Computed values

the gas-phase dissociative electron attachment e⁻ + GaCl2(NSi2H6) → GaCl(NSi2H6)⁻ + Cl / B2GP-PLYP-D3(BJ)//ωB97X-D3(BJ) (remark: not checked against measurements) / thermochemical threshold at 0 K: 1.41 eV
GaEt3 adsorbed on bare α-quartz SiO2(0001), closed by siloxane bridges, molecular adsorption, coverage 0.70 nm⁻² / r²SCAN+rVV10 (remark: not checked against measurements) / adsorption energy, defined as E(adsorbate/surface) − E(surface) − E(free adsorbate): -0.64 eV
the aqueous cleavage of the Ge-Ge bond of GeH2(GeH3)-GeH3 (a cluster model of germanium) by HO2⁻ (keeping its O-O bond), 3 further explicit waters, etchant at 1 mol/L, an alternative to the lowest path found, associative path / r²SCAN-D4/SMD//B3LYP-D4 (remark: this method missed its lab check; rough, as a constrained structure stands in for a saddle; ωB97M-V's barriers for Ge and SiGe are far above those from measured etch rates) / overall free-energy barrier ΔG‡ (25 °C, largest climb from the reactants or any earlier minimum): 104.0 kJ mol⁻¹
a-InGaZnO (In:Ga:Zn = 4:2:3), O atom (neighbours Zn at 1.95 Å (which has 4 O), Ga at 1.99 Å (5 O), In at 2.10 Å (5 O)), quenched structure 2, no defects / HSE06 ΔSCF on r²SCAN geometries (remark: not checked against measurements; a learned potential made the glass) / O 1s core-level binding energy shift relative to the O average in the defect-free film: 0.13 eV
protolytic elimination of H<sub>2</sub> from SiH<sub>2</sub>Cl<sub>2</sub> + HCl to form SiHCl<sub>3</sub> in the gas phase / r²SCAN-D4//ωB97X-D3(BJ) (remark: the same calculation in ωB97M-V missed its lab check on activation energies) / activation enthalpy at 298 K relative to the separated reactants on the singlet surface: 130.1 kJ mol⁻¹
4H-SiC (P63mc), Ti on Si's site next to a vacancy of Si, 4H polytype, charge -3, spin 1/2, on the hexagonal site of Si and the quasi-cubic site of Si, about C1 symmetry, nucleus: C with 3 Si at 1.80 to 1.82 Å, 3.37 Å from the atom with the most spin / DD-PBE0 on HSE06 geometries (remark: rough, as it's sensitive to the k-mesh) / ¹³C Fermi contact term a: 15.6 MHz / axial component b of the carbon-13 hyperfine tensor (A∥ = a + 2b): 6.98 MHz
low-density a-InGaZnO<sub>4</sub> (ρ = 5.24 g/cm³), In atom (with a share of the trapped electrons; neighbours O at 2.03, 2.19 and 2.20 Å; nearest metal In at 2.77 Å; 1.98 Å from the defect) at an O vacancy (charge 0; the missing O was bonded to 3 In and 1 Zn; nearest metals In at 1.5 Å, In at 2.0 Å, Zn at 2.8 Å, In at 2.8 Å and In at 3.3 Å) / DFT (r2SCAN) (remark: a learned potential made the glass) / Δn<sub>s</sub> in the atomic sphere relative to the same atom without the defect: 0.14
gaseous SiF(OH), name: fluoro(hydroxo)silicon / ωB97M-V//ωB97X-D3(BJ) / Si 3s character of the orbital vacated on vertical ionization: 51 % / Si 3p character of the orbital vacated on vertical ionization: 25 % / F 2p character of the orbital vacated on vertical ionization: 10 % / O 2p character of the orbital vacated on vertical ionization: 7 % / rms radius of the orbital vacated by ionization without geometry relaxation: 1.5 Å
gaseous GaMe2(nPr), name: dimethyl(propyl)gallium / ωB97X-D3(BJ) / zero point energy (ZPE): 4.493 eV
SiMe3F adsorbed on bare Ru(0001), molecular adsorption, coverage 0.99 nm⁻² / r²SCAN+rVV10 (remark: at best metastable, as a reacted form is lower in r2SCAN+rVV10) / surface deformation energy: 0.02 eV / adsorbate distortion energy: 0.03 eV / adsorbate-slab interaction energy, excluding deformation energies: -0.71 eV / dispersion component of the adsorption energy from the nonlocal correlation functional: -0.41 eV
free-standing ZrO<sub>2</sub> slab (parent phase: polar orthorhombic Pca21, orientation: (001), cation layers: 8), polar axis along c, 2 × (O → 2 F) per face per 27 Å² cell, face polarity as cut / PBEsol on r²SCAN+rVV10 geometries (remark: not checked against measurements; the film left that phase as it relaxed, and what it became depends on the search) / area-normalized excess energy ΔE/2A (average of both faces, relative to the crystal and free HF and H<sub>2</sub>O at 0 K): -1.419 J/m^2 / energy above the monoclinic bulk (space group P21/c), with HF and H<sub>2</sub>O referenced to the free molecules at 0 K: -243.3 meV per cation / E<sub>vac</sub> at the face with positive polarisation charge referenced to E<sub>vac</sub> at the face with negative polarisation charge: 0.01 eV
NbSi2 (P6222), free-standing 0.22 nm thick (0001) film, 1 atomic layer / DFT (r2SCAN) (remark: magnetic here, unlike the bulk, perhaps spuriously; another spin state competes) / largest atomic moment, m<sub>max</sub>: 1.24 Bohr magnetons / lowest site magnetic moment (largest moment taken as positive): -0.02 Bohr magnetons / sum of local magnetic moments per 3-atom cell: 1.20 Bohr magnetons
neutral B atom interacting with a neutral Ar atom in vacuum, zero of energy at infinitely separated atoms, lowest electronic state obtained / scalar-relativistic ωB97M-V (remark: not checked against measurements) / pair interaction energy at an interatomic distance of 2.2 Å: 0.518 eV / pair interaction energy at an interatomic distance of 2.4 Å: 0.270 eV / pair interaction energy at an interatomic distance of 2.6 Å: 0.127 eV / pair interaction energy at an interatomic distance of 2.8 Å: 0.049 eV / pair interaction energy at an interatomic distance of 3 Å: 0.010 eV
α-elemental tantalum, Pd on a lattice site (Pd<sub>Ta</sub>) / DFT (PBEsol) (remark: this method missed its lab check) / trace of the relaxation volume tensor: -3.7 Å³ / biaxial strain coefficient of the formation energy, (110) plane, tensile strain positive: 45 meV/% / strain derivative of the defect formation energy under uniaxial tension along [100]: 12 meV/%
bare monoclinic HfO2(001), etch step *HfF3 + HF(g) → *HfF3-F + H (on 1 OH) (HF splitting its H-F bond; once the site has reacted with 3 HF), 1.06 nm² cell / r²SCAN+rVV10 (remark: the surface is metastable, as it has a lower form) / ZPE correction to E<sub>ads</sub> before reaction: 0.08 eV / zero-point vibrational energy correction to the reaction energy, separated reactants to product: 0.14 eV
the gas-phase dissociative electron attachment e⁻ + InMe(NCO) → InMe + NCO⁻ / CCSD(T)//ωB97X-D3(BJ) (remark: not checked against measurements) / thermochemical threshold at 0 K: -1.01 eV
neutral I atom interacting with a neutral Re atom in vacuum, interaction energy as a fraction of the bare internuclear repulsion, lowest state identified / scalar-relativistic r²SCAN (remark: not checked against measurements; lacks spin-orbit coupling, which matters here) / screening function of the repulsive pair potential at 2 Å: 5.84e-05 / screening function of the repulsive pair potential at 2.2 Å: -4.78e-05 / screening function of the repulsive pair potential at 2.4 Å: -9.48e-05
gas-phase reaction AlMe2Cl + HF → AlMeFCl + CH4 / r²SCAN-D4//PBE0-D3(BJ) (remark: not checked against measurements; the reactants first form a complex; the barrier from the reactants' complex may be much higher) / enthalpy of activation at 298 K (one step, relative to separated reactants): -37.3 kJ mol⁻¹
Ga-Zn-O in the amorphous phase (Ga:Zn at. ratio 5:1), Ga atom (bonded to 5 O at 1.87 to 1.97 Å), quenched structure 1, no defects / DFT (r2SCAN) (remark: such values missed their lab check; a learned potential made the glass) / NQCC C_Q for Ga-71: -6.9 MHz / quadrupole asymmetry parameter η: 0.45
free-standing rutile (P42/mnm) TiO<sub>2</sub>(001) slab with 10 cation layers, 2×2 slab, coverage of 4 HCl per 84 Å² on each face / PBEsol on r²SCAN+rVV10 geometries (remark: not checked against measurements; these methods wrongly put other TiO2 phases below rutile) / total energy referenced to the bulk P42/mnm rutile phase and isolated HCl molecules (T = 0 K): 36.4 meV per cation
O at an interstitial site in amorphous In-Ga-Zn oxide (In:Ga:Zn = 1:4:1 at. ratio), mean over sites, E<sub>F</sub> = E<sub>CBM</sub>, vs. ½O<sub>2</sub> / hybrid DFT (HSE06) (remark: a learned potential made the glass; not checked against measurements, and a related check on crystals missed) / defect formation energy, q = 0: 0.91 eV / defect formation energy, q = -2: -1.69 eV
charge-compensated Y/Ti co-doped polar orthorhombic Hf<sub>0.5</sub>Zr<sub>0.5</sub>O<sub>2</sub> (Pca2_1) with Y on 12.5% and Ti on 6.25% of cation sites and vacancies on 3.12% of O sites, zero stress, one Hf<sub>13</sub>Zr<sub>13</sub>Y<sub>4</sub>Ti<sub>2</sub>O<sub>62</sub> special quasirandom structure (SQS) / DFT (PBEsol) (remark: not checked against measurements; the polar phase is strongly distorted) / B<sub>H</sub>: 204 GPa / Hill average of the shear modulus, μ<sub>H</sub>: 87 GPa
the reaction CH3CHCH3* → CH3CCH3* + H* on Si-terminated C54-TiSi2(111) / harmonic transition-state theory on optB88-vdW//rev-vdW-DF2 (remark: the same calculation in rev-vdW-DF2 missed its lab check on barriers) / base-10 logarithm of the forward reaction rate constant in s⁻¹ at 200 °C: 4.0 / base-10 logarithm of the forward reaction rate constant in s⁻¹ at 300 °C: 5.5 / base-10 logarithm of the forward reaction rate constant in s⁻¹ at 400 °C: 6.6 / log10 of the reverse rate constant in s⁻¹ at 300 °C, per site at unit coverages: 10.0
one K atom on a perfect, vacancy-free 1H-WSe<sub>2</sub> ML sheet (freestanding), initial adsorption site, periodic layer of 81 atoms per supercell / r²SCAN+rVV10 (remark: the spin state depends on the k-mesh) / absolute HOMO level on the vacuum scale, atom side: -2.73 eV / lowest unoccupied level relative to vacuum on the atom side: -2.66 eV